Computed values

| Compound | Case | Method | Expansion normal to the boundary, relative to the clean one [Å] |
|---|---|---|---|
| O solute at the Ir Σ5(310)[001] STGB (fcc) | at interstitial sites, 1.07 atoms nm⁻² of solute | DFT (r2SCAN) | 0.07 |